DFT results

| Crystal | Symmetry | Functional | Result |
|---|---|---|---|
| Al1 Ge2 In1 Sr1 | P3m1 | r2SCAN meta-GGA | ε_2^inter(3 eV) 28; ε_2^inter(5 eV) 10 |
| Al2 B2 Ni3 | Cmmm | r2SCAN meta-GGA | ε_2^inter(0.5 eV) 24; ε_2^inter(0.75 eV) 26; ε_2^inter(1 eV) 20; ε_2^inter(1.25 eV) 18; ε_2^inter(1.5 eV) 16; ε_2^inter(2 eV) 11 |
| Ga4 Ir1 Pd3 Y2 | P-4m2 | r2SCAN meta-GGA | ε_2^inter(3 eV) 6.6; ε_2^inter(5 eV) 6.2 |
| Ag2 Cu2 La3 | C2/m | r2SCAN meta-GGA | ε_2^inter(3 eV) 8.4; ε_2^inter(5 eV) 4.7 |
| MgPd5Sb | P4/mmm | r2SCAN meta-GGA | ε_2^inter(3 eV) 10; ε_2^inter(5 eV) 5.2 |
| RhPtZn4Ge2 | P-6m2 | r2SCAN meta-GGA | ε_2^inter(0.5 eV) 31; ε_2^inter(0.75 eV) 22; ε_2^inter(1 eV) 17; ε_2^inter(1.25 eV) 21; ε_2^inter(1.5 eV) 18; ε_2^inter(2 eV) 21 |
| In1 Pd6 Sb1 | P4/mmm | r2SCAN meta-GGA | ε_2^inter(0.5 eV) 41; ε_2^inter(0.75 eV) 47; ε_2^inter(1 eV) 62; ε_2^inter(1.25 eV) 51; ε_2^inter(1.5 eV) 41; ε_2^inter(2 eV) 33 |
| Cu5 Si2 | Cmcm | r2SCAN meta-GGA | ε_2^inter(3 eV) 11; ε_2^inter(5 eV) 7.4 |